With PBEsol, we obtain for Zn substituting for Ge (site 2 of 3) in IrGe4 in P3121 (1 in 24) a substitutional energy of 0.7 eV.
With HSE06, we obtain for scandium-site magnesium in hexagonal ScTiNi in P-62m (1 out of 9) (remark: doubtful: it includes the strain energy of another functional's geometry) a substitutional energy of 0.8 eV.
Calculations on gallium-site mercury (site 1 of 2) in tetragonal Ga3Al4As7 in I-4m2 (1 out of 6) with r²SCAN+rVV10+SOC (remark: doubtful: it includes the strain energy of another functional's geometry) yield a substitutional energy of 1.7 eV.
Calculations on Cu substituting for Mn (site 1 of 4) in Mn in I-43m (1 in 29) with BEEF-vdW (remark: doubtful: it includes the strain energy of another functional's geometry) yield a substitutional energy of 0.0 eV.
Calculations on platinum-site lead in tetragonal Ca2PtNiN in P4/mmm (1 out of 6) with r²SCAN+SOC yield a substitutional energy of 0.8 eV.
With r²SCAN+rVV10, we obtain for As substituting for Bi (site 2 of 4) in GeBi4S7 in Cm (1 in 12) a substitutional energy of 0.7 eV.
Calculations on cobalt-site nickel in rhombohedral CoPtF6 in R-3 (1 out of 4) with PBEsol yield a substitutional energy of 0.2 eV.
Calculations on selenium-site bromine (next to 1 Ag and 3 Pt) in monoclinic Pt2AgSe4 in P2/m (1 out of 16) with r²SCAN+D3(BJ) yield a substitutional energy of 0.8 eV.
Calculations on Y substituting for Sr in Sr3Pt in P312 (1 in 18) with OFR2 (remark: doubtful: it includes the strain energy of another functional's geometry) yield a substitutional energy of 0.2 eV.
With r2SCAN, we obtain for fluorine-site chlorine in tetragonal K2PdF4 in P4/mmm (1 out of 16) a substitutional energy of 1.6 eV.
With r²SCAN+SOC, we obtain for lanthanum-site strontium (11-fold site) in monoclinic La5Ni5Cu2 in C2/m (1 out of 15) (remark: doubtful: it includes the strain energy of another functional's geometry) a substitutional energy of 0.9 eV.
With r2SCAN, we obtain for Al substituting for Zn in B2 YZn in Pm-3m (1 in 16) a substitutional energy of -0.2 eV.
Calculations on molybdenum-site tungsten (next to 4 Nb and 4 Ta) in orthorhombic ordered Ta0.25Nb0.75Mo in Pmmm (1 out of 16) with HSE06 (remark: doubtful: it includes the strain energy of another functional's geometry) yield a substitutional energy of 0.2 eV.
With MACE-MPA-0 (machine-learned potential), we obtain for titanium-site niobium in L12 TiIr3 in Pm-3m (1 out of 8) a substitutional energy of 0.6 eV.
Calculations on cadmium-site bismuth in rhombohedral Cd2HgO3 in R-3m (1 out of 8) with SevenNet-0 (machine-learned potential) yield a substitutional energy of -0.4 eV.
With TM, we obtain for nickel-site cobalt in orthorhombic Hf2TiNi4Si4 in Immm (1 out of 12) (remark: doubtful: it includes the strain energy of another functional's geometry) a substitutional energy of 0.1 eV.
With TM, we obtain for oxygen-site sulfur (3-fold site) in monoclinic AgPd2AuO4 in P2/m (1 out of 12) (remark: doubtful: it includes the strain energy of another functional's geometry) a substitutional energy of 0.7 eV.
Calculations on bromine-site tellurium (site 2 of 2) in rhombohedral Tl2InBiBr6 in R3 (1 out of 18) with r²SCAN+SOC yield a substitutional energy of 1.5 eV.
With LDA, we obtain for germanium-site indium in wurtzite-stannite Cu2HgGeS4 in Pmn21 (1 out of 4) (remark: doubtful: it includes the strain energy of another functional's geometry) a substitutional energy of -0.1 eV.
Calculations on arsenic-site phosphorus in trigonal Sc3AsS2 in P-3m1 (1 out of 4) with LDA yield a substitutional energy of -0.4 eV.
With PBEsol, we obtain for beryllium-site aluminum (next to 10 Be, 1 Ni and 3 Zn) in rhombohedral Be6NiZn in R-3m (1 out of 24) (remark: doubtful) a substitutional energy of 0.6 eV.
With HSE06, we obtain for aluminum-site lead (next to 6 Al, 4 Cu and 4 Rh) in tetragonal RhCu2Al3 in P4/mmm (1 out of 12) a substitutional energy of 2.8 eV.
Calculations on Co substituting for Mg in Mg6Si2N in Fm-3m (1 in 48) with r2SCAN yield a substitutional energy of 1.3 eV.
Calculations on copper-site gold in cubic HfCu4Al in F-43m (1 out of 16) with PBEsol yield a substitutional energy of 0.0 eV.
Calculations on gallium-site indium (site 5 of 5) in monoclinic Ga5Al2Sb7 in Cm (1 out of 15) with PBEsol yield a substitutional energy of 0.2 eV.
Calculations on rhodium-site silver (site 1 of 2) in orthorhombic NbRh in Pmma (1 out of 12) with rev-vdW-DF2 (remark: doubtful: it includes the strain energy of another functional's geometry) yield a substitutional energy of 1.6 eV.
Calculations on phosphorus-site selenium in triclinic Sc6P2S3O in P-1 (1 out of 6) with SOGGA11 (remark: doubtful: it includes the strain energy of another functional's geometry) yield a substitutional energy of 0.3 eV.
With SCAN+rVV10, we obtain for magnesium-site tungsten in karrooite (MgTi2O5) (1 out of 6) (remark: doubtful: it includes the strain energy of another functional's geometry) a substitutional energy of 5.6 eV.
With MS-PBEl, we obtain for Hg substituting for Cu in Cu2CdGeTe4 in I-42m (1 in 8) (remark: doubtful: it includes the strain energy of another functional's geometry) a substitutional energy of 0.3 eV.
Calculations on Ta substituting for Ni (14-fold site) in Ti3Ni4 in R-3 (1 in 16) with SevenNet-0 (machine-learned potential) yield a substitutional energy of 1.1 eV.
With r²SCAN+SOC, we obtain for Zr substituting for V in A15 V3Pt in Pm-3n (1 in 24) a substitutional energy of 0.5 eV.
With LDA, we obtain for copper-site antimony (site 1 of 2) in kesterite Cu2ZnSnSe4 in I-4 (1 out of 8) (remark: doubtful: it includes the strain energy of another functional's geometry) a substitutional energy of 1.9 eV.